transition-state theory on r²SCAN+rVV10 gives the reaction O-WF5* + AlMe3 → O-WMeF4* + AlMe2F (ligand swap with a co-reactant; following O-H* + WF6 → O-WF5* + HF; the grafted W is bonded to one O of the surface) on α-cristobalite SiO2(101) with 4.9 single Si-OH groups per nm² (1.63 nm² supercell) (remark: not checked against measurements; a higher saddle may lie on the way; a lower path may exist) a log10 of the rate constant of crossing the barrier in s⁻¹ (from the adsorbed state, 400 °C) of 5.6.

transition-state theory on rev-vdW-DF2//r²SCAN+rVV10 predicts that the ligand transfer F* + BBr3 → Br* + BFBr2, which hands Br to a top Sc atom (originally bonded to 5 F) on ScF3(100) (5-fold-coordinated site) (1.62 nm² supercell) (remark: r2SCAN+rVV10 missed its lab check on barriers; a higher saddle may lie on the way; a lower path may exist; the products lie above the transition state; the saddle covers only a later part of the step) has a log10 of the rate constant of crossing the barrier in s⁻¹ (from the adsorbed state, 150 °C) of 9.5, a log10 of the rate constant of crossing the barrier in s⁻¹ (from the adsorbed state, 250 °C) of 10.1 and a log10 of the rate constant of crossing the barrier in s⁻¹ (from the adsorbed state, 350 °C) of 10.6.